{"compound": "Rb3Tl3CrBr8", "space_group": "#12", "method": "r2SCAN+U+rVV10", "me* [m_e]": 4.50}
{"compound": "C16H18ClNO", "space_group": "#2", "method": "r2SCAN+rVV10", "me* [m_e]": 28.00}
{"compound": "RbLa2Ti2TaO10", "space_group": "P4mm", "method": "DFT-r2SCAN", "me* [m_e]": 0.71}
{"compound": "Pb2CdO2BrCl", "space_group": "#8", "method": "r2SCAN+rVV10", "me* [m_e]": 0.50}
{"compound": "Li2AgPO4", "space_group": "#121", "method": "DFT-r2SCAN", "me* [m_e]": 0.49}
{"compound": "KLiHg2Br6", "space_group": "R-3", "method": "r2SCAN+rVV10", "me* [m_e]": 0.53}
{"compound": "Rb2Na3ReO6", "space_group": "#12", "method": "DFT-r2SCAN", "me* [m_e]": 2.00}
{"compound": "orthorhombic Ba2SiP4", "method": "r2SCAN+rVV10", "me* [m_e]": 1.10}
{"compound": "La2MgNbO6", "space_group": "#148", "method": "DFT-r2SCAN", "me* [m_e]": 15.00}
{"compound": "C4H9NO2S", "space_group": "#2", "method": "r2SCAN+rVV10", "me* [m_e]": 4.50}
{"compound": "Li7CmO6", "space_group": "#1", "method": "DFT-r2SCAN", "me* [m_e]": 5.90}
{"compound": "Cs3RbCo2Cl8", "space_group": "#164", "method": "r2SCAN+U+rVV10", "me* [m_e]": 39.00}
{"compound": "C2H8AsNO3", "space_group": "#4", "method": "r2SCAN+rVV10", "me* [m_e]": 2.50}
{"compound": "PbSnTe2", "space_group": "#123", "method": "r2SCAN+rVV10", "me* [m_e]": 0.16}
{"compound": "SrMnF4", "space_group": "#63", "method": "r2SCAN+U", "me* [m_e]": 0.61}
{"compound": "Na2Zn2Si2O7", "space_group": "#40", "method": "DFT-r2SCAN", "me* [m_e]": 0.46}